| compound | symmetry | theory | remark | result | lab value |
|---|---|---|---|---|---|
| monoclinic RbBiBr4 | C2/c, No. 15 | r2SCAN+rVV10 | - | ⟨q_Bader⟩(Rb) 0.86 e; ⟨q_Bader⟩(Bi) 1.52 e; ⟨q_Bader⟩(Br) -0.60 e | - |
| triclinic Li2Mg[B6O7(OH)6]2·2H2O | P-1, No. 2 | r2SCAN+rVV10 | - | first-neighbor distance r(H–O) 0.97 Å; first-neighbor distance r(B–O) 1.36 Å; first-neighbor distance r(Li–O) 1.89 Å; first-neighbor distance r(Mg–O) 2.00 Å | - |
| cubic Ca3MgO | Pm-3m, No. 221 | r²SCAN | - | interband ε2 at 3 eV 6.3; interband ε2 at 5 eV 2.2 | - |
| cubic TaCo2Zn | Fm-3m, No. 225 | r²SCAN | - | unscreened intraband plasma energy 3.73 eV; lowest plasmon excitation energy 16.66 eV; solar absorptance of an opaque sample 48 %; T_lum (film thickness 10 nm) 17 %; average interband ε₂ between 800 and 2500 nm 17 | - |
| K2CuBr2Cl2 | Fmmm | r2SCAN+rVV10 | - | me* 3.60 mₑ | - |
| rhombohedral Na2TlYCl6 | R-3, No. 148 | r2SCAN+rVV10 | - | ⟨q_Bader⟩(Na) 0.89 e; ⟨q_Bader⟩(Tl) 0.77 e; ⟨q_Bader⟩(Y) 2.18 e; ⟨q_Bader⟩(Cl) -0.79 e | - |
| tetragonal MgRuNbO6 | P4_2nm, No. 102 | r²SCAN | - | electron occupation of the 4d subshell per ruthenium atom 5.5; Ru 4d-band center vs. VBM (occupied states) -4.23 eV; electron occupation of the 4d subshell per niobium atom 2.5; Nb 4d-band center vs. VBM (occupied states) -4.28 eV; electron occupation of the 2p subshell per oxygen atom 4.9; O 2p-band center vs. VBM (occupied states) -3.06 eV | - |
| La2AgSb4 | P-4m2 | r2SCAN+rVV10 | - | atomic volume 28.9 Å3/atom | - |
| monoclinic CeYCl5 | P2_1/m, No. 11 | r2SCAN+U | - | formation enthalpy -2.56 eV per atom | - |
| Mo2TeSeS2 | P3m1 | r2SCAN+rVV10 | metallic, and in good metals electrons carry most of the heat | bulk-to-shear modulus ratio 1.52; speed of sound (longitudinal) 3.96 km/s; S-wave velocity VS 2.34 km/s; Debye velocity 2.59 km/s; characteristic Debye temperature Θ 283 K; minimum lattice contribution to the thermal conductivity 0.64 W/m·K | - |
| monoclinic Tl2SrPuS4 | P2/m, No. 10 | r2SCAN+rVV10 shifted to the HSE06 gap | - | static refractive index n(0) 2.71; electronic contribution to the dielectric constant 7.35; refractive index at 589 nm 2.99; Δn(λ → ∞) 0.257; birefringence at 589 nm 0.424; E_onset (direct absorption, α = 1/μm) 1.16 eV | - |
| SiC | P3m1 | r²SCAN | - | in-plane electron effective mass m*ab 0.31 mₑ; c-axis electron effective mass 0.57 mₑ | SiC (4H, P63mc): electron mass = 0.29 m_e (along c, axially averaged analysis, ODCR); SiC (6H, P63mc): electron mass = 0.42 m_e (in the basal plane, 300 K, average perpendicular to c) |
| tetragonal La2NiIr3Al4 | P-4m2, No. 115 | r²SCAN | - | electron occupation of the 5d subshell per lanthanum atom 2.1; centre of gravity of the occupied La 5d states with respect to the Fermi energy -2.95 eV; electron occupation of the 4f subshell per lanthanum atom 0.2; centre of gravity of the occupied La 4f states with respect to the Fermi energy -2.14 eV; electron occupation of the 3d subshell per nickel atom 8.9; centre of gravity of the occupied Ni 3d states with respect to the Fermi energy -2.06 eV | - |
| tetragonal ordered SrZn2Ge1.5Si0.5 | P-4m2, No. 115 | r²SCAN | - | interband ε2 at 0.5 eV 37; interband ε2 at 0.75 eV 19; interband ε2 at 1 eV 13; interband ε2 at 1.25 eV 7.1; interband ε2 at 1.5 eV 6.6; interband ε2 at 2 eV 17 | - |
| orthorhombic Sc5MgIr6 | Immm, No. 71 | r²SCAN | metallic, and in good metals electrons carry most of the heat | bulk-to-shear modulus ratio 2.03; speed of sound (longitudinal) 4.93 km/s; S-wave velocity VS 2.69 km/s; Debye velocity 3.00 km/s; characteristic Debye temperature Θ 352 K; minimum lattice contribution to the thermal conductivity 0.89 W/m·K | - |
| orthorhombic CsNa2BS3 | Pmmn, No. 59 | r2SCAN+rVV10 | - | magnitude of the Na quadrupole coupling constant 1.73 MHz; highest ν_NQR(Na) 0.867 MHz; principal component of the electric field gradient at the boron site 2.38 ×10²¹ V/m²; η of the EFG at B 0.08; magnitude of the B quadrupole coupling constant 2.33 MHz; highest ν_NQR(B) 1.17 MHz | - |